First-principles data

reaction CH₃CH₂C(O)CHCHCHC* + O* → CH₃CH₂C(O)CHCCHC* + OH* on the Ru(0001) surface by harmonic transition-state theory on optB88-vdW//rev-vdW-DF2 (remark: the same calculation in rev-vdW-DF2 missed its lab check on barriers) → log10 of the forward rate constant in s⁻¹ (200 °C, per site at unit coverages) -2.8, log10 of the forward rate constant in s⁻¹ (300 °C, per site at unit coverages) -0.1, log10 of the forward rate constant in s⁻¹ (400 °C, per site at unit coverages) 1.9, log10 of the backward rate constant in s⁻¹ (300 °C, per site at unit coverages) 3.6
surface reaction Al(C₂H₅)₃Cl* + Ti(CH₃)Cl₂* → Al(C₂H₅)₂Cl* + Ti(C₂H₅)(CH₃)Cl₂* on the Al-terminated γ-TiAl(110) surface by harmonic transition-state theory on RPBE//rev-vdW-DF2 (remark: may include the slab's own magnetism) → log10 of the forward rate constant in s⁻¹ (200 °C, per site at unit coverages) 3.2, log10 of the forward rate constant in s⁻¹ (300 °C, per site at unit coverages) 4.6, log10 of the forward rate constant in s⁻¹ (400 °C, per site at unit coverages) 5.6
decomposition of surface-bound CH₂CHO to surface-bound CH₂CO and hydrogen adatom on Mo(110) by harmonic transition-state theory on r2SCAN+rVV10//rev-vdW-DF2 (remark: the same calculation in rev-vdW-DF2 missed its lab check on barriers) → log10 of the forward rate constant in s⁻¹ (200 °C) 8.1, log10 of the forward rate constant in s⁻¹ (300 °C) 9.1, log10 of the forward rate constant in s⁻¹ (400 °C) 9.7, log10 of the backward rate constant in s⁻¹ (300 °C, per site at unit coverages) 5.2
scission of surface-bound CH₃C(CH₂)(CH₃)N into surface-bound CH₃C(CH₃)N and CH₂ on W(110) by harmonic transition-state theory on r2SCAN+rVV10//rev-vdW-DF2 (remark: the same calculation in rev-vdW-DF2 missed its lab check on barriers) → log10 of the forward rate constant in s⁻¹ (200 °C) 8.4, log10 of the forward rate constant in s⁻¹ (300 °C) 9.3, log10 of the forward rate constant in s⁻¹ (400 °C) 9.9, log10 of the backward rate constant in s⁻¹ (300 °C, per site at unit coverages) 3.6
the reaction TiBr2* → TiBr* + Br* on Si-terminated C49-TiSi2(021) (axes a < c < b) by harmonic transition-state theory on optB88-vdW//rev-vdW-DF2 (remark: the same calculation in rev-vdW-DF2 missed its lab check on barriers) → log10 of the forward rate constant in s⁻¹ (200 °C) 9.8, log10 of the forward rate constant in s⁻¹ (300 °C) 10.2, log10 of the forward rate constant in s⁻¹ (400 °C) 10.5, log10 of the backward rate constant in s⁻¹ (300 °C, per site at unit coverages) 7.7
formation of Mo(HBr)(NH)Br₂* from Mo(NH₂)Br₃* on the Mo/N-terminated (001) surface of β-Mo₂N by harmonic transition-state theory on rev-vdW-DF2 (remark: this method missed its lab check on barriers) → log10 of the forward rate constant in s⁻¹ (200 °C) -15.0, log10 of the forward rate constant in s⁻¹ (300 °C) -9.9, log10 of the forward rate constant in s⁻¹ (400 °C) -6.4, log10 of the backward rate constant in s⁻¹ (300 °C) 8.4
the reaction Rh(CH2CHCHCH2)(Cp)* → Rh(CH2CHCCH2)(Cp)* + H* on Rh(211) precovered with 11.2 H per nm², 1.78 nm² cell by harmonic transition-state theory on RPBE//rev-vdW-DF2 (remark: may be too fast, as any rise to the separated fragments isn't counted) → log10 of the forward rate constant in s⁻¹ (200 °C) 7.6, log10 of the forward rate constant in s⁻¹ (300 °C) 8.6, log10 of the forward rate constant in s⁻¹ (400 °C) 9.3, log10 of the reaction probability per collision from the gas (300 °C, if the layer doesn't block it) -9.5
the reaction Al(C2H5)I2* → Al(C2H5)I* + I* on Al/Sc-terminated Al3Sc(111) by harmonic transition-state theory on r2SCAN+rVV10//rev-vdW-DF2 (remark: the same calculation in rev-vdW-DF2 missed its lab check on barriers) → log10 of the forward rate constant in s⁻¹ (200 °C) 10.8, log10 of the forward rate constant in s⁻¹ (300 °C) 11.2, log10 of the forward rate constant in s⁻¹ (400 °C) 11.4, log10 of the backward rate constant in s⁻¹ (300 °C, per site at unit coverages) 10.0, log10 of the reaction probability per collision from the gas (300 °C) 0.0